Within HSE06 hybrid DFT, bismuth dioxide (C2/c) is found to have a calculated minimum direct band gap of 1.84 eV. In the lab, BiO2 (monoclinic, C2/c) shows an optical gap of 2.0 eV (powder, UV-Vis diffuse reflectance). The (0001) surface of Sc3Hf6Ti3AsTe23 (P3) was studied in the study of adsorption in HSE06+D4 (starting from r2SCAN's structures), where its energy of adsorption of COOH from the D4-corrected HSE06 hybrid functional equals -1.01 eV. Within derived from HSE06, and from the study of self-trapping (r2SCAN+rVV10, with the carrier's self-interaction removed), Cs2InAlF6 (Fm-3m) is found to have a calculated energy gap minus the level depth of the self-trapped hole polaron of 1.65 eV. LiMgSbO4 (P4122) was studied in r2SCAN meta-GGA, where its mass density equals 4.61 g cm⁻³, its energy above the lowest-energy combination of other phases equals 21 meV per atom and its cohesive energy of the solid equals 4.63 eV per atom.